ωB97M-V/C-PCM//B3LYP-D4 gives the wet chemical oxidation of the Si-Si bond in silicon (cluster model Si(SiH3)F2-SiH3) by aqueous HO2⁻ (1 further explicit water, etchant at 1 mol/L, multistep oxidation) (remark: this method missed its lab check; no saddle was found, so a constrained structure stands in for it; with so few waters the separated reactants lie too high, so the etchant seems too reactive) a Gibbs energy of the first transition state relative to the separated reactants (Si-O forms, 25 °C) of 14.3 kJ/mol.
PBEsol ΔSCF on r²SCAN+rVV10 geometries predicts that a C atom (in C2H6N; bonded to 3 H and N; C-N 1.44 Å) of the adsorbed product of the step Ta(NMe2)5 → Ta(NMe2)4* + NMe2* on adsorbate-free Ru(0001) (surface concentration Γ = 0.99 nm⁻²) (remark: not checked against measurements; the product may have lower forms) has a core-level C 1s binding-energy shift (relative to C bonded to 3 H and N in gaseous Ta(NMe2)5, after adding the adsorbate-free surface's work function) of -0.05 eV.
PBE0-D3(BJ) on r²SCAN+rVV10 geometries gives the reaction Ga-O + NH3 → Ga-NH2 + H-O of one molecule with one Ga-O bond in InGaZnO4 (amorphous) (attack at Ga with 4 O nearest neighbors, breaking a typical 1.84 Å bond to O, which has 2 Ga and 1 Zn neighbors and bond angles of 118° and 122° with that bond) (remark: the same calculation in r2SCAN+rVV10 missed its lab check on reaction energies; a learned potential made the glass; other bonds change too; the search is unsure in glasses with a metal; the attacked bond doesn't fully break) a reaction energy (from the free gas and the empty glass, negative if favourable) of 2.19 eV.
RPBE predicts that Mg_Al at the Σ5 (310)[001] STGB of CsCl-type RhAl (1 solute atom per 0.84 nm²) (remark: not checked against measurements) has a segregation energy from a substitutional site in bulk RhAl (negative if bound) (most stable site) of -0.10 eV.
r²SCAN on HSE06 geometries gives Ru on Al's site in wurtzite AlN in P63mc (charge +2, spin 1/2, about Cs symmetry, nucleus: Al with 4 N at 1.86 to 1.96 Å, 3.05 Å from the atom with the most spin, mean of 2 alike) a quadrupole coupling eQVzz/h of ²⁷Al of 8.94 MHz and a net spin on the atom (in its Voronoi cell) of 0.003 electrons.
r²SCAN+rVV10 predicts that Zn_2 on the (101) face of α-cristobalite SiO2, single silanol number 4.9 OH/nm² (lowest-energy structure found, unreacted with the surface) (remark: this method missed its lab check) has a binding energy per atom against isolated adatoms (positive if bound) of 0.07 eV, an energy to detach one atom as an isolated adatom of 0.14 eV, an energy per atom relative to the bulk metal of 1.46 eV and a binding energy per atom against free atoms (positive if bound) of 0.23 eV.
rev-vdW-DF2 gives the reaction Ni(CH2CHCH2)2(g) + 2 SiH3N(CH3)2(g) → NiSi2(s) + CH3CHCH2(g) + 2 HN(CH3)2(g) + CH2CCH2(g) + 2 H2(g) (remark: this method missed its lab check, putting depositions too far uphill) an electronic reaction energy of -0.67 eV, a reaction free energy with each gas at 1 bar (200 °C) of -2.53 eV, a reaction free energy with each gas at 1 bar (300 °C) of -2.92 eV and a reaction free energy with each gas at 1 bar (400 °C) of -3.30 eV.
DD-PBE0 on HSE06 geometries gives a defect pair of Lu replacing Hf and C replacing O in monoclinic HfO2 in P21/c, monoclinic (charge 0, spin 1/2, on the O site with 3 Hf at a mean 2.08 Å, about C1 symmetry, nucleus: Lu with 6 O at 2.15 to 2.33 Å, part of the defect, 2.86 Å from the atom with the most spin) a net spin on the atom (in its Voronoi cell) of 0.001 electrons.
TASK predicts that the near-interfacial Cu_Si defect with H incorporated in SiO2-on-Si(001) (3.6 Å from interface 1 on the Si side) (remark: one site in one model; one charge is only metastable; not checked against measurements) has a transition level above valence band of Si (-1/-2) of 1.02 eV.
HSE06-D3(BJ)//r²SCAN+rVV10 gives the etch step HCl(g) → Cl (on 1 Zr) + H (on 1 O) (HCl splitting its H-Cl bond, starting over Zr and O) on fluorinated monoclinic ZrO2(001), with 7.5 bridging F per nm² (lateral cell size: 1.07 nm²) a computed gap of the thin slab with its surface states (before the step) of 5.55 eV, a highest occupied level of the slab (before the step, relative to vacuum) of -8.92 eV, a lowest unoccupied level of the slab (before the step, relative to vacuum) of -3.36 eV and a computed gap of the thin slab with its surface states (with the products adsorbed) of 4.81 eV.
r²SCAN molecular dynamics predicts that the recoil ejection of SiF from the surface of Si(111), with one Cl on each top Si atom, then modified (Cl replaced by F: 2.6 per nm²) (kick along the outward normal to the group SiF as a whole, which has 3 Si-Si bonds to the surface and whose Si lies 2.06 Å below the highest atom, 1.15 nm² cell at 0 K, one trajectory after a recoil of 7.731 eV) has a gain in potential energy (at 109.73 fs) of 6.37 eV and a gain in potential energy (at 135.88 fs) of 6.27 eV.
ωB97X-D3(BJ) predicts that gaseous La(NMe2)3⁻ (doublet, anion of: tris(dimethylamido)lanthanum) has a La-N distance (center to ligand) of 2.340 Å and a N-La-N angle of 108 degrees.